potassium ammonozincate (K2Zn(NH2)4) in P-1, n-type carriers
functional: r2SCAN with spin–orbit coupling
S at carrier concentration 1e+18 cm⁻³ and T = 600 K: -480 μV/K
S at carrier concentration 1e+19 cm⁻³ and T = 600 K: -285 μV/K
S at carrier concentration 1e+20 cm⁻³ and T = 600 K: -115 μV/K

AuRbF6 in R-3
functional: r²SCAN
remark: without LO-TO splitting
highest optical phonon frequency at Γ: 623 cm^-1

Al7GaN8 in Cm, n-type carriers
functional: r2SCAN with spin–orbit coupling
S at carrier concentration 1e+18 cm⁻³ and T = 900 K: -484 μV/K
S at carrier concentration 1e+19 cm⁻³ and T = 900 K: -289 μV/K
S at carrier concentration 1e+20 cm⁻³ and T = 900 K: -118 μV/K

Ba7PtB6O18 in R-3, at 600 K
functional: r²SCAN
lattice thermal conductivity along the a axis: 0.89 W m⁻¹ K⁻¹
κ_lat (b axis): 0.89 W m⁻¹ K⁻¹
κL along c: 1.0 W m⁻¹ K⁻¹

MnP-type ZrTe in Pnma, Te 3d5/2 core level
functional: HSE06
BE relative to EF: 570.45 eV

Pt3NiCaO8 in R-3m, at 300 K
functional: r2SCAN+U
κL along a in a single 100 nm grain: 15 W m⁻¹ K⁻¹
intragranular κ_lat along the b axis (grain size 100 nm): 15 W m⁻¹ K⁻¹
c-axis lattice thermal conductivity of a single 100 nm grain: 2.3 W m⁻¹ K⁻¹

CrInF4 in C2/m
functional: r2SCAN+U+rVV10
In-projected ⟨ωph⟩: 72 cm^-1
Cr-projected ⟨ωph⟩: 336 cm^-1
F-projected ⟨ωph⟩: 307 cm^-1

ZnPt5P in P4/mmm
functional: PBEsol with spin–orbit coupling
superconducting Tc for a Coulomb pseudopotential of 0.10: 0.00 K
superconducting Tc for a Coulomb pseudopotential of 0.16: 0.00 K